DFT results

In3Rh2 in P-3m1, (0001) facet, 21.9 Å film by PBEsol => density of electronic states g(E) within roughly 0.2 eV on either side of the Fermi level 0.541 states/eV per atom
Nb2Sn3 in Cmce, (001) surface, 10.6 Å film by HSE06 => density of electronic states g(E) within roughly 0.2 eV on either side of the Fermi level 0.461 states/eV per atom
Ta4Nb3 in R-3m, (0001) surface, 19.8 Å film by v2-sregTM => density of electronic states g(E) within roughly 0.2 eV on either side of the Fermi level 1.293 states/eV per atom
Al3Mo2V2 in R-3m, (0001) facet, 18.4 Å film by HSE06 => density of electronic states g(E) within roughly 0.2 eV on either side of the Fermi level 0.533 states/eV per atom
Ti7Rh in Immm, (100) surface, 4.6 Å film by PBEsol => density of electronic states g(E) within roughly 0.2 eV on either side of the Fermi level 1.842 states/eV per atom
ZnAuPdSc in F-43m, (110) facet, 9.0 Å film by r2SCAN+D3(BJ) (remark: doubtful: the k-mesh, or the interpolation on it, may be too coarse) => density of electronic states g(E) within roughly 0.2 eV on either side of the Fermi level 0.476 states/eV per atom
Ni3Nb in P63/mmc by HSE03 => density of electronic states g(E) within roughly 0.2 eV on either side of the Fermi level 0.408 states/eV per atom
Al3Cu2Rh in P4/mmm by r²SCAN => density of electronic states g(E) within roughly 0.2 eV on either side of the Fermi level 0.336 states/eV per atom
Sn4Ir in P4/nbm, (100) facet, 9.5 Å film by LDA (remark: doubtful) => density of electronic states g(E) within roughly 0.2 eV on either side of the Fermi level 0.681 states/eV per atom
ZrYGe, slab model of the (100) surface, about 8 Å thick (on the ordered crystal's own axes), with Dy for the outermost Y by PBEsol => density of electronic states g(E) within roughly 0.2 eV on either side of the Fermi level 2.142 states/eV per atom, spin polarization near E_F -51.98 %, highest spin moment of any atom 4.618 μB
Ru3Nb2Y in P4/mmm, (110) facet, 4.4 Å film by PBEsol => density of electronic states g(E) within roughly 0.2 eV on either side of the Fermi level 0.751 states/eV per atom
NiAs-type TiSe in P63/mmc, (11-20) facet, 8.4 Å film by HSE06 => density of electronic states g(E) within roughly 0.2 eV on either side of the Fermi level 0.388 states/eV per atom
Rh2Sr in P63/mmc, (10-10) facet, 14.0 Å film by r2SCAN+SOC => density of electronic states g(E) within roughly 0.2 eV on either side of the Fermi level 1.061 states/eV per atom
TiZrHf2N4 in P3m1 by r²SCAN => density of electronic states g(E) within roughly 0.2 eV on either side of the Fermi level 0.284 states/eV per atom
ReTaSi in P-62m, (10-10) facet, 17.8 Å film by HSE06 => density of electronic states g(E) within roughly 0.2 eV on either side of the Fermi level 0.294 states/eV per atom
WTi4 in P21/m, (010) facet, 9.1 Å film by HSE06 => density of electronic states g(E) within roughly 0.2 eV on either side of the Fermi level 0.865 states/eV per atom